DFT results

Q: What does DFT (LDA) give for PbZnSeTe in R3m, #160 (remark: doubtful: it includes the strain energy of another functional's geometry)?
A: The E_f is -0.29 eV atom⁻¹.

Q: What does DFT-PBEsol give for Ga2Al2P3Sb in P3m1?
A: The E_f is -0.35 eV atom⁻¹.